Computed values

With HSE06 hybrid DFT, we obtain for CaPb<sub>4</sub>Se<sub>5</sub> (I4/m) a computed band gap of 1.4 eV.
With DFT (PBEsol), we obtain for CaSc<sub>2</sub>Se<sub>3</sub> (Immm) a computed band gap of 0.0 eV.